Calculated properties

DFT-HSE06 gives the (100) surface of LaBiO2Te (space group I4mm) (8.1 Å film) a calculated minimum vertical band gap of 2.074 eV.

DFT-r2SCAN gives Au5BiS4 (100) (space group P-1) (t_film = 12.1 Å) a calculated minimum vertical band gap of 0.786 eV.

HSE06+D3 predicts that YSiTe3 (space group P-31m) has a calculated minimum vertical band gap of 1.728 eV and a hole conductivity effective mass (directional harmonic mean) of 0.342 m0.

DFT-r2SCAN gives the (11-20) surface of zirconium(IV) nitride (Zr3N4) (space group R-3m) (t_film = 6.8 Å) a calculated minimum vertical band gap of 1.614 eV. When bulk Zr3N4 (cubic (c-Zr3N4), I-43d) is measured, the band gap is 1.6 eV.

DFT-HSE06 predicts that half-Heusler LiGaSi (110) (t_film = 4.1 Å) has a calculated minimum vertical band gap of 0.949 eV.

DFT-r2SCAN gives Tl2HgBr4 (space group C2/m) a calculated minimum vertical band gap of 2.221 eV.

DFT-HSE06 gives Tl2PdHgCl6 (space group C2/m) a calculated minimum vertical band gap of 3.089 eV.

HSEsol gives the (010) surface of InAl3AsSb3 (space group Cm) (6.5 Å film) a calculated minimum vertical band gap of 0.748 eV.

DFT (LDA) gives KNaC2 (010) (space group Pnma) (t_film = 13.6 Å) a calculated minimum vertical band gap of 3.556 eV.

DFT-r2SCAN gives ZrNbNO3 (space group P21) a calculated minimum vertical band gap of 2.978 eV.

HSE06+D3(BJ) predicts that an atomically thin sheet of W2Mo3Se10 (space group Cm) (2-layer slab) has a calculated minimum vertical band gap of 1.874 eV and a hole conductivity effective mass (directional harmonic mean) of 1.171 m0. Experiment gives bulk Mo0.6W0.4Se2 (alloy, P63/mmc) a smallest direct gap of 1.55 eV (single crystal, 300 K, A exciton transition energy, exciton binding not added, piezoreflectance).

r2SCAN+SOC predicts that the (010) surface of Ba2CaF6 (space group Immm) (5.9 Å film) has a calculated minimum vertical band gap of 6.341 eV.

HSE06+D3 predicts that an atomically thin sheet of TiP2S6 (space group R3) (1L) has a calculated minimum vertical band gap of 2.421 eV and a hole conductivity effective mass (directional harmonic mean) of 1.010 m0.

PBEsol+D3(BJ) gives a sheet of TeAsI (space group P21/m) (1 layer) a calculated minimum vertical band gap of 1.208 eV.

HSE12 gives YInSe3 (100) (space group P21/m) (t_film = 13.9 Å) a calculated minimum vertical band gap of 2.885 eV.

DFT-PBEsol gives SrPbSe2 (space group P4/mmm) a calculated minimum vertical band gap of 0.737 eV.

DFT-HSE06 gives InGaBP3 (010) (space group Cm) (t_film = 5.5 Å) a calculated minimum vertical band gap of 1.294 eV.

DFT-r2SCAN gives HgSbP (11-20) (space group P3m1) (t_film = 5.8 Å) a calculated minimum vertical band gap of 1.037 eV.

vdW-DF3-opt1 predicts that the (100) surface of MgZn2Se3 (space group I-4m2) (6.1 Å film) has a calculated minimum vertical band gap of 1.916 eV.

DFT-HSE06 predicts that BeHgZn3Te5 (100) (space group Imm2) (t_film = 6.4 Å) has a calculated minimum vertical band gap of 1.983 eV.

DFT-PBEsol predicts that InAl2BAs4 (11-20) (space group R3m) (t_film = 7.9 Å) has a calculated minimum vertical band gap of 1.035 eV.

HSE12s gives the (100) surface of indium phosphate (InPO4) (space group I-4) (t_film = 7.8 Å) a calculated minimum vertical band gap of 5.570 eV.

DFT-HSE06 gives NaLi4NBr2 (11-20) (space group R-3m) (t_film = 9.5 Å) a calculated minimum vertical band gap of 2.135 eV.

DFT-r2SCAN predicts that the (001) surface of CaSn2Te3 (space group Immm) (13.4 Å film) has a calculated minimum vertical band gap of 0.467 eV.